Q: What does Boltzmann transport at a constant relaxation time (r2SCAN's bands fitted to HSE06's, with spin-orbit coupling) give for WB4 (space group P63/mmc) (temperature: 600, bands: hse06)?
A: The undoped Seebeck coefficient at 600 K is -8 uV/K.

Q: What does Boltzmann transport at a constant relaxation time (r2SCAN's bands fitted to HSE06's, with spin-orbit coupling) give for tetragonal MoSi2?
A: The undoped Seebeck coefficient at 600 K is 4 uV/K, the inertial (conductivity) effective mass at 600 K with 10²⁰ electrons/cm³ is 0.35 m_e, the Seebeck coefficient at 600 K and an electron concentration of 10²⁰ cm⁻³ in the constant relaxation time approximation is 4 uV/K, the inertial (conductivity) effective mass at 600 K with 10²⁰ holes/cm³ is 0.32 m_e, the thermopower at 600 K for hole doping of 10²⁰ cm⁻³ within the constant scattering time approximation is 4 uV/K and the Fermi surface complexity factor at 600 K for an electron concentration of 10²⁰ cm⁻³ is 1.3.

Q: What does Boltzmann transport at a constant relaxation time (r2SCAN's bands fitted to HSE06's, with spin-orbit coupling) give for GeHgS (space group P21/m) (temperature: 600, bands: hse06)?
A: The undoped Seebeck coefficient at 600 K is 23 uV/K.

Task: estimate the Boltzmann transport at a constant relaxation time (r2SCAN's bands fitted to HSE06's, with spin-orbit coupling) result for bismuth telluride (Bi2Te3) (space group P-3m1) (temperature: 600, bands: hse06).
Answer: undoped Seebeck coefficient at 600 K -54 uV/K

Q: What does Boltzmann transport at a constant relaxation time (r2SCAN's bands fitted to HSE06's, with spin-orbit coupling) give for BaCd3LiSb4Y (space group P21/m) (temperature: 600, bands: hse06)?
A: The undoped Seebeck coefficient at 600 K is 9 uV/K.

Q: What does Boltzmann transport at a constant relaxation time (r2SCAN's bands fitted to HSE06's, with spin-orbit coupling) give for Sb2Se3 (space group P-3m1) (temperature: 600, bands: hse06)?
A: The undoped Seebeck coefficient at 600 K is -92 uV/K.

Q: What does Boltzmann transport at a constant relaxation time (r2SCAN's bands fitted to HSE06's, with spin-orbit coupling) give for Sb4Se3Te3 (space group R3m) (temperature: 600, bands: hse06)?
A: The undoped Seebeck coefficient at 600 K is 97 uV/K.

Task: estimate the Boltzmann transport at a constant relaxation time (r2SCAN's bands fitted to HSE06's, with spin-orbit coupling) result for ScWB4 (space group Pbam) (temperature: 600, bands: hse06).
Answer: undoped Seebeck coefficient at 600 K 6 uV/K

Task: estimate the Boltzmann transport at a constant relaxation time (r2SCAN's bands fitted to HSE06's, with spin-orbit coupling) result for the Lu-Bi compound LuBi (space group P-6m2).
Answer: undoped Seebeck coefficient at 600 K 23 uV/K, inertial (conductivity) effective mass at 600 K with 10²⁰ electrons/cm³ 0.36 m_e, Seebeck coefficient at 600 K and an electron concentration of 10²⁰ cm⁻³ in the constant relaxation time approximation 2 uV/K, inertial (conductivity) effective mass at 600 K with 10²⁰ holes/cm³ 0.17 m_e, thermopower at 600 K for hole doping of 10²⁰ cm⁻³ within the constant scattering time approximation 40 uV/K and Fermi surface complexity factor at 600 K for an electron concentration of 10²⁰ cm⁻³ 11.5

Q: What does Boltzmann transport at a constant relaxation time (r2SCAN's bands fitted to HSE06's, with spin-orbit coupling) give for Pb7Bi4Te11Se2 (space group P-1) (temperature: 600, bands: hse06)?
A: The undoped Seebeck coefficient at 600 K is -282 uV/K.